When an O atom (bonded to 2 Ga and 1 Zn; 3.62 Å from the defect) at interstitial H (charge +1; as a hydroxyl; nearest metals Zn at 2.4 Å, Zn at 2.5 Å, Ga at 2.6 Å, Zn at 2.7 Å and In at 2.7 Å) in amorphous 1:3:2 indium-gallium-zinc oxide is calculated with DFT (r2SCAN) (remark: such values missed their lab check; a learned potential made the glass; the sign means little, as η is near 1), the oxygen-17 quadrupolar coupling C_Q is -2.50 MHz and the asymmetry ηQ of the quadrupole coupling tensor is 0.99.